First-principles data

[r2SCAN] CaGe(PO4)2 [C2/c]: rms displacement along one axis at 0 K (Ca) = 0.051 Å, rms displacement along one axis at 0 K (Ge) = 0.034 Å, rms displacement along one axis at 0 K (P) = 0.038 Å, rms displacement along one axis at 0 K (O) = 0.055 Å
[r2SCAN] CuAl2CrTi2S8 [Cm]: rms displacement along one axis at 0 K (Cu) = 0.047 Å, rms displacement along one axis at 0 K (Al) = 0.052 Å, rms displacement along one axis at 0 K (Cr) = 0.042 Å, rms displacement along one axis at 0 K (Ti) = 0.045 Å, rms displacement along one axis at 0 K (S) = 0.048 Å